DFT results

Zn₂GeSiP₄ (space group No. 82), V_P⁰, P-rich regime; DFT-r2SCAN; unrelaxed formation energy 3.33 eV; change of net moment 1 μB
WMo (space group No. 227), V_Mo⁰, Mo-rich regime; DFT-r2SCAN; unrelaxed formation energy 3.38 eV; change of net moment 0.0 μB
Heusler Co₂TiAl (space group No. 225), V_Al⁰, Al-rich regime; DFT-r2SCAN (remark: ends as Co on Al's site beside a vacancy of Co); unrelaxed formation energy 4.34 eV; change of net moment 0.8 μB
Ga7AlP8 (space group F-43m), neutral Ga vacancy, site 4a at 0 0 0, Ga-rich; DFT-r2SCAN; unrelaxed formation energy 5.02 eV
Ba₃Lu₂O₆ (space group No. 139), V_O⁰, Wyckoff position 4e at (0, 0, 0.3), O-rich limit; DFT-r2SCAN; unrelaxed formation energy 6.36 eV; change of net moment 0.0 μB
Ca₂CuZn₂P₃ (space group No. 194), V_Ca⁰, Ca-rich regime; DFT-r2SCAN; unrelaxed formation energy 3.16 eV; change of net moment 0.0 μB
LaNiP (space group No. 194), V_La⁰, 2b site (0, 0, 0.25), under La-rich conditions; DFT-r2SCAN; unrelaxed formation energy 4.34 eV; change of net moment 0.0 μB
stannite Cu₂CdSnTe₄, V_Cu⁰, Cu-rich regime; r2SCAN+rVV10; unrelaxed formation energy 0.35 eV
Al₇C₃N₃ (space group No. 186), V_C⁰, under C-rich growth conditions, 2a site at x = 0, y = 0, z = 0.06; DFT-r2SCAN; unrelaxed formation energy 1.81 eV
BaNiO3-type BaTiSe₃, V_Ti⁰, Ti-rich regime; r2SCAN+rVV10 (remark: Another defect let the crystal relax to a form that is 11 meV per atom lower, so the crystal is unstable at 0 K, and these numbers are for the undistorted form); unrelaxed formation energy 6.39 eV; change of net moment 0.0 μB
wurtzite-stannite Cu₂ZnGeS₄, V_Ge⁰, Ge-rich regime; DFT-r2SCAN; unrelaxed formation energy 3.86 eV
Y₈Rh₅C₁₂ (space group No. 12), V_Y⁰, 4i, frac. coords. 0.45 0 0.71, μ_Y at the Y-rich limit; DFT-r2SCAN; unrelaxed formation energy 4.35 eV; change of net moment 0.0 μB
A15 Nb₃Ga, V_Ga⁰, Ga-rich regime; DFT-r2SCAN (remark: ends as Nb on Ga's site beside a vacancy of Nb); unrelaxed formation energy 3.97 eV; change of net moment 0.0 μB
LiTaO₃ (space group No. 2), V_Li⁰, Li-rich regime; DFT-r2SCAN; unrelaxed formation energy 6.13 eV; change of net moment 1 μB
pyrite-type IrO₂, V_Ir⁰, Ir-rich regime; DFT-r2SCAN; unrelaxed formation energy 4.79 eV
BaZnBi₂ (space group No. 139), V_Ba⁰, Ba-rich regime; r2SCAN+rVV10; unrelaxed formation energy 4.02 eV
wolframite-type ScTaO4 (space group P2/c), neutral Sc vacancy, Sc-rich; DFT-r2SCAN; unrelaxed formation energy 16.65 eV; change of net moment 1 μB
alpha-As₂Te₃ (space group No. 12), V_As⁰, 4i, frac. coords. 0.12 0 0.44, μ_As at the As-rich limit; r2SCAN+rVV10; unrelaxed formation energy 1.94 eV
Cs₃Re₃S₄I₄ (space group No. 225), V_S⁰, S-rich regime; r2SCAN+rVV10; unrelaxed formation energy 3.21 eV; change of net moment 0.0 μB
SrAl2Ge2 (space group P-3m1), neutral Sr vacancy, Sr-rich; DFT-r2SCAN; unrelaxed formation energy 3.57 eV
MnPS3 (space group C2/m), neutral Mn vacancy, Mn-rich; r2SCAN+rVV10; unrelaxed formation energy 3.86 eV; change of net moment 3.1 μB
CaSn(BO3)2 (space group R-3), neutral B vacancy, B-rich; DFT-r2SCAN; unrelaxed formation energy 11.31 eV; change of net moment 1 μB
InF₃ (space group No. 167), V_In⁰, In-rich regime; DFT-r2SCAN; unrelaxed formation energy 15.66 eV; change of net moment 1 μB
LuBiO3 (space group R3c), neutral O vacancy, O-rich; DFT-r2SCAN; unrelaxed formation energy 5.20 eV; change of net moment 0.0 μB